Computed values

Calculations on an As substitutional on N in wurtzite gallium mononitride (q = +1, 1 unpaired spin, defect density 1e20 cm⁻³, without phonon-carrier scattering) with PBEsol (partly with r²SCAN force constants) + T-matrix and Boltzmann transport (remark: the same calculation in r2SCAN missed its lab check on dopants that give free carriers; the defect's scattering is probably a little low; leaves out scattering by the defect's spin or reorientation; rough, as its electronic state depends on the k-points; sensitive to a small gap between the defect's levels) yield an in-plane (⊥ c) lattice thermal conductivity at 300 K of 88.2 W/m·K and a κph(300 K) along c of 91.2 W/m·K.
Calculations on a C atom (in C4H8O; bonded to 2 H and 2 C; C-C 1.51 to 1.52 Å) of reacted butanal (inserted into a surface Si-O bond) on SiO2 (amorphous, 4.1 surface OH per nm²) (surface concentration Γ = 0.69 nm⁻²) with PBEsol ΔSCF on r²SCAN+rVV10 geometries (remark: not checked against measurements; one small patch, and a learned potential made the glass; the surface is metastable, as it has a lower form; other products may be lower) yield a core-level C 1s binding-energy shift (relative to C bonded to 2 H and 2 C in gaseous butanal, 1.50 and 1.52 Å from its heavy neighbours) of -0.71 eV.
With transition-state theory on rev-vdW-DF2//r²SCAN+rVV10, we obtain for the reaction HfCp(NMe2)3 → Hf(C5H5)(NMe2)2* + NMe2* (HfCp(NMe2)3 = (cyclopentadienyl)tris(dimethylamido)hafnium) at a full inhibitor layer of pyrrole (bound by pyrrole → C4H4N* + ½ H2; 4.0 per nm²), less one molecule per cell, on pristine Cu(111) (surface cell area 1.48 nm², p = 10 Pa) (remark: not checked against measurements; a surface atom is drawn up, over an unknown barrier; from a constrained structure, not a true saddle; the inhibitors move aside, over an unknown barrier; with estimated vibrations) a log10(k/s⁻¹) from the adsorbed state at 250 °C of -5.1.
Calculations on the product complex in the Al(CH3)2 + NH3 abstraction channel of the gas-phase AlH(CH3)2 + NH2 reaction (2S+1 = 2) with PW6B95-D3(BJ)//ωB97X-D3(BJ) (remark: not checked against measurements) yield a 298 K enthalpy referenced to the isolated reactants of -175.9 kJ/mol.
Calculations on an ordered monolayer of the carboxylic acid C11H5F17O2 (R-COOH → RCOO* + H*, R = 1H,1H,2H,2H-perfluorodecyl, H* on a surface anion) on clean (0001) facet of α-phase Al2O3 (coverage 3.41 molecules nm⁻², 2 per surface cell) with rev-vdW-DF2 (remark: includes a rearrangement of the surface) yield a total number of gauche linkages in the tails of 0 per cell, a number of adsorbate–surface bonds averaged over the molecules of 1.5 per molecule and a mean bond length between adsorbate O and surface Al of 1.83 Å.
With ωB97M-V//ωB97X-D3(BJ), we obtain for the gas-phase abstraction Co(tmeda)Cl2 + CH3 → Co(CH3N(CH3)CH2CHN(CH3)CH3)Cl2 + CH4 (tmeda: tetramethylethylenediamine) (remark: spin-contaminated) a ratio of the Eckart tunneling-corrected to the uncorrected rate constant for the highest TS at 100 °C of 9.9, a ratio of the Eckart tunneling-corrected to the uncorrected rate constant for the highest TS at 200 °C of 3.8, a ratio of the Eckart tunneling-corrected to the uncorrected rate constant for the highest TS at 300 °C of 2.4 and a ratio of the Eckart tunneling-corrected to the uncorrected rate constant for the highest TS at 400 °C of 1.9.
Calculations on a Ga atom (bonded to 5 O at 1.91 to 1.98 Å) in amorphous ternary oxide containing indium and gallium in a mole ratio of 1 to 5 (non-defective cell, melt-quench realization 2) with r2SCAN meta-GGA (remark: such values missed their lab check; a learned potential made the glass) yield a ⁷¹Ga quadrupolar coupling constant C_Q of 25.2 MHz and a quadrupolar asymmetry parameter ηQ of 0.28.
With DD-RSH-CAM, we obtain for a B interstitial defect in trigonal tellurium (P3121) (remark: this charge state isn't settled) a nearest-neighbor B-Te distance (charge state +3) of 2.21 Å, a nearest-neighbor B-Te distance (charge state +1) of 2.19 Å, a nearest-neighbor B-Te distance (charge state 0) of 2.20 Å and a nearest-neighbor B-Te distance (charge state -1) of 2.22 Å.
With PBEsol + Boltzmann transport with a constant mean free path, we obtain for Zr9Pt11 (I4/m) (cell and coordinates from the r²SCAN meta-GGA) (remark: the same calculation in r2SCAN missed its lab check; the mean Hall coefficient's sign depends on the scattering that is assumed) a weak-field ordinary Hall coefficient at 295 K with the magnetic field along the a axis of -0.986 ×10⁻¹⁰ m³/C, a normal Hall coefficient at 295 K in a weak magnetic field parallel to c (negative for n-type conduction) of -1.42 ×10⁻¹⁰ m³/C and a low-field ordinary Hall constant at 295 K, averaged over field directions (positive if hole-like) of -1.13 ×10⁻¹⁰ m³/C.
With rev-vdW-DF2, we obtain for CH3NH2(ads) → CH3(ads) + NH2(ads) on TaSi2(10-12) with Si termination (remark: not checked against measurements) a ΔrE for separately adsorbed species of -1.21 eV.
With RPBE//rev-vdW-DF2, we obtain for the reaction Pt(CH2CHCH2)2(g) + H2(g) → Pt(s) + 2 CH3CHCH2(g) (remark: this method missed its lab check, putting depositions too far uphill) an electronic reaction energy ΔEr of -1.71 eV, a reaction free energy at 200 °C with each gas at 1 bar of -1.84 eV, a reaction free energy at 300 °C with each gas at 1 bar of -1.90 eV and a reaction free energy at 400 °C with each gas at 1 bar of -1.96 eV.
With r2SCAN meta-GGA, we obtain for beryllium- and hafnium-codoped wurtzite AlN, with 12.5% and 12.5% of cation sites occupied, respectively (no applied stress, one SQS realization with cell contents Al36Be6Hf6N48) (remark: the same calculation in r2SCAN+rVV10 missed its lab check; linear only in small fields) an electromechanical coupling coefficient k_t² of 11.3 %.
With rev-vdW-DF2, we obtain for the reaction HCOO* → CO2* + H* on Ir(111) precovered with 13.6 F per nm² (1.03 nm² cell) (remark: the barrier may be too high, as the path starts above the reactants' lowest state; the saddle is mainly another motion than the bond's breaking) a C–H distance in the transition state, breaking bond of 1.10 Å, a TS imaginary mode frequency with a frozen slab (absolute value) of 121 cm^-1, a net Bader charge of the adsorbate at the transition state of -0.16 e and a ZPE difference between transition state and initial state of -0.09 eV.
Calculations on *Ti(NH2)I2 → *Ti(NH)I2 + *H on the N/Ti-terminated TiN(100) facet with rev-vdW-DF2 (remark: this method missed its lab check) yield a reaction barrier measured from the adsorbed reactant of 0.95 eV.
With transition-state theory on optB88-vdW//r²SCAN+rVV10, we obtain for the reaction HfCp(NMe2)3 → C11H22HfN3* + H* (by C-H scission; HfCp(NMe2)3 = (cyclopentadienyl)tris(dimethylamido)hafnium) at a full inhibitor layer of hexafluoroacetylacetone (enol) (bound by Hhfac → C5HO2F6* + ½ H2; 2.0 per nm²) on pristine W(110) (surface cell area 1.48 nm², p = 10 Pa) (remark: not checked against measurements; a product has no bond to the surface, and might desorb; with estimated vibrations) a log10 kr (reverse reaction, kr in s⁻¹) at 250 °C of 2.2.
Calculations on the electron-impact fragmentation of SnHCl gas into the cation SnCl⁺ and the atomic anion H⁻ with B2GP-PLYP-D3(BJ)//ωB97X-D3(BJ) (remark: not checked against measurements) yield a thermochemical threshold at 0 K of 9.04 eV.
With transition-state theory on PBE0-D3(BJ), we obtain for the gas-phase reaction SnH3(iBu) → SnH4 + Me2C=CH2 (remark: not checked against measurements) a log10(k∞/s⁻¹) at 200 °C of -20.7, a log10(k∞/s⁻¹) at 300 °C of -14.8 and a log10(k∞/s⁻¹) at 400 °C of -10.6.
With PBEsol (partly with r²SCAN force constants) + T-matrix and Boltzmann transport, we obtain for an O interstitial defect in zincblende Ge0.5Si0.5 (F-43m) (ordered approximant, 1×10²⁶ neutral defects/m³) (remark: the same calculation in r2SCAN missed its lab check; from a small supercell, whose images affect the defect strongly; the real, disordered material conducts heat much less well; rough, as an atom is too loosely held to be harmonic) a mean defect-induced phonon scattering rate at 0.5 THz of 0.0052 ns⁻¹, a mean defect-induced phonon scattering rate at 1 THz of 0.63 ns⁻¹, a mean defect-induced phonon scattering rate at 1.5 THz of 1.0 ns⁻¹, a mean defect-induced phonon scattering rate at 2 THz of 19 ns⁻¹, a mean defect-induced phonon scattering rate at 3 THz of 42 ns⁻¹ and a mean defect-induced phonon scattering rate at 4 THz of 44 ns⁻¹.
Calculations on an isolated Ca⁰–Nb⁰ atom pair (state: lowest found, energy reference: free atoms) with scalar-relativistic CCSD(T) (remark: not checked against measurements) yield a two-body interaction energy at 0.9 Å separation of 196.8 eV, a two-body interaction energy at 1 Å separation of 126.5 eV, a two-body interaction energy at 1.1 Å separation of 82.80 eV, a two-body interaction energy at 1.2 Å separation of 54.77 eV, a two-body interaction energy at 1.3 Å separation of 36.40 eV and a two-body interaction energy at 1.4 Å separation of 24.01 eV.
Calculations on SiHCl3/Rh(111) with rev-vdW-DF2 (remark: some starts fell apart, so it may be short-lived) yield a d_min(Cl–Rh), adsorbate Cl to surface Rh of 2.77 Å, a longest Cl–Si bond in the adsorbed species of 2.06 Å and an intra-adsorbate Si–H bond length of 1.48 Å.
Calculations on Sb substituting for P at an intrinsic stacking fault (ISF) on (111) in gallium monophosphide (GaP) (F-43m) (net charge 0 e) with r²SCAN (VASP) yield a Bader charge of Sb at the site nearest the fault plane of -0.4 e, a minimum Sb–Ga separation for the site nearest the fault plane of 2.560 Å, a distance of the Sb atom from its nominal position when occupying the site nearest the fault plane of 0.01 Å, a net atomic charge of Sb from Bader analysis, far from the fault of -0.4 e, a shortest Sb–Ga bond length far from the fault of 2.555 Å and a distance of the Sb atom from its ideal site in the bulk-like region far from the fault of 0.00 Å.
With r²SCAN on r²SCAN+rVV10 geometries, we obtain for reacted acetic acid (split into C2H3O2 (on Zr) and H (on O)) on bare monoclinic ZrO2(-111) (coverage 0.75 per nm²) (remark: other products may be lower) a vacuum-level shift upon adsorption (vs. the adsorbate-free surface) of -0.57 eV.
With HSE06 hybrid DFT, we obtain for a pair made of a C substitutional on As and a H interstitial defect in cubic boron monoarsenide (F-43m) (most favourable atomic arrangement for each defect charge) (remark: not checked against measurements) a minimum principal component of the elastic dipole tensor for q = 0 (positive = expansive) of -12.1 eV, a second-largest principal component of the elastic dipole tensor for charge state 0 (positive if the defect expands the lattice) of -12.1 eV and a largest eigenvalue of the defect force-dipole tensor at charge 0 (positive when the defect expands the lattice) of 1.1 eV.
Calculations on an O atom (bonded to 2 Si at 1.62 to 1.64 Å with an angle of 130°; 4.7 Å into the amorphous SiO2 from the electrode's outer plane) in a stack of amorphous SiO2 between W(110) electrodes with 1.8 more O per nm² with PBEsol ΔSCF on r²SCAN geometries (remark: atoms' shifts narrowly missed their lab check; one small model of the interface; the stack has a lower, rebuilt form; the shift's zero is unsure by a few tenths of an eV) yield an O 1s core-electron binding energy shift (ΔCEBE), zeroed at the mean for amorphous SiO2 lying 3 to 5.5 Å from the metal of 0.07 eV, an O 1s BE shift excluding final-state screening, referenced to the mean line of the amorphous SiO2 region 3 to 5.5 Å from the metal of -0.13 eV and a final-state contribution to the O 1s core-level shift relative to the mean line in amorphous SiO2 3 to 5.5 Å from the metal of 0.20 eV.
With B2GP-PLYP-D3(BJ)//ωB97X-D3(BJ), we obtain for the gas-phase dissociation SiH2(nBu) → SiH(nBu) + H (remark: not checked against measurements) a ΔE_diss(0 K) of 2.88 eV.
Calculations on the reaction O-H* + Ru(EtCp)2 → O-Ru(EtCp)* + EtCpH (Ru(EtCp)2 = bis(ethylcyclopentadienyl)ruthenium) on a-InGaZnO4 with an OH site density of 6.9 sites/nm² (surface cell area 1.16 nm², p = 10 Pa) with transition-state theory on HSE06-D3(BJ)//r²SCAN+rVV10 (remark: r2SCAN+rVV10 missed its lab check on sticking probabilities; one patch of a glass that a learned potential made; the slab has a lower form) yield a log10 kr (reverse reaction, kr in s⁻¹) at 250 °C of 7.8 and a log10 of the reaction probability at 250 °C of -15.9.
Calculations on Ca on Hf's site next to Si on Hf's site in monoclinic HfO2 (P21/c) (charge -2, C1 symmetry, local vibrational mode: the 2nd highest of 2) with r2SCAN meta-GGA (remark: its lab check passed, but had no case like this; the structure may be metastable in r2SCAN) yield a harmonic wavenumber of 871 cm^-1 and a harmonic wavenumber for ²⁸Si → ³⁰Si isotopic substitution at the Si atom of the defect of 865 cm^-1.
Calculations on CH on Ni(111) (A = 0.85 nm²) with r²SCAN+rVV10//rev-vdW-DF2 (remark: not checked against measurements) yield a mean formation energy per adsorbate at 1.2 per nm², against CH4(g) and H2(g) of 1.22 eV, a mean formation energy per adsorbate at 7.1 per nm², against CH4(g) and H2(g) of 1.21 eV, a mean formation energy per adsorbate at 9.4 per nm², against CH4(g) and H2(g) of 1.25 eV, a mean formation energy per adsorbate at 10.6 per nm², against CH4(g) and H2(g) of 1.36 eV, a mean formation energy per adsorbate at 11.8 per nm², against CH4(g) and H2(g) of 1.44 eV and a mean formation energy per adsorbate at 14.2 per nm², against CH4(g) and H2(g) of 1.59 eV.
Calculations on the reaction O2* → 2 O* on Si-terminated NbSi2(10-12) with harmonic transition-state theory on r²SCAN+rVV10//rev-vdW-DF2 (remark: the same calculation in rev-vdW-DF2 missed its lab check on barriers; the surface itself rearranges; it probably has a faster way to split; no saddle, as the path falls straight to the products) yield a log10(k_rev/s⁻¹) at 300 °C, per site at unit coverages of -33.5.
With r2SCAN meta-GGA, we obtain for an O atom (bonded to 3 In and 1 Zn; 3.76 Å from the defect) at interstitial H (charge -1; as a hydroxyl; nearest metals Zn at 2.4 Å, In at 2.6 Å, In at 2.8 Å, In at 2.9 Å and In at 3.1 Å) in non-crystalline In–Ga–Zn oxide with [In]:[Ga]:[Zn] = 5:1:6 (remark: such values missed their lab check; a learned potential made the glass; metals trap two of the electrons, and in HSE06 such forms are almost never as stable as charge +1; includes a lasting rearrangement of the glass) a ¹⁷O quadrupolar coupling constant C_Q of 2.79 MHz and a quadrupolar asymmetry parameter ηQ of 0.43.
Calculations on an O vacancy near the interface of HfO2/SiO2 on Si(001) (2.1 Å into the amorphous SiO2 from interface 2, the first interface of SiO2 with HfO2, at a site bonded to 2 Si) with HSE06 hybrid DFT (remark: one site in one model; one charge is only metastable; includes a wider rearrangement of the stack; this method missed its lab check) yield a +2/0 CTL with respect to the VBM of Si of -0.13 eV, a depth of the (+2/0) transition level below the Si conduction band edge of 1.25 eV, an ε(+2/0) − E_VBM, a-SiO2 of 3.53 eV, an Ec − E(+2/0), amorphous SiO2 of 3.95 eV, an ε(+2/0) − E_VBM, a-HfO2 of 3.07 eV and an Ec − E(+2/0), amorphous HfO2 of 2.49 eV.
Calculations on La-doped layered hexagonal GaN (16.7% of cation sites, layers held flat) (+2% biaxial strain relative to the wurtzite phase's (0001) plane, one Ga40La8N48 SQS cell) with r2SCAN meta-GGA (remark: the same calculation in HSE06 missed its lab check) yield a calculated band-gap energy (counting any defect levels) of 1.42 eV.